DFT results

Within DFT (r2SCAN), BaCuAsF (P4/nmm, #129) is found to have an imaginary dielectric function ε<sub>2</sub> (interband only) at 0.5 eV of 1.4, an imaginary dielectric function ε<sub>2</sub> (interband only) at 0.75 eV of 0.81, an imaginary dielectric function ε<sub>2</sub> (interband only) at 1 eV of 0.34, an imaginary dielectric function ε<sub>2</sub> (interband only) at 1.25 eV of 0.42, an imaginary dielectric function ε<sub>2</sub> (interband only) at 1.5 eV of 0.49 and an imaginary dielectric function ε<sub>2</sub> (interband only) at 2 eV of 0.89.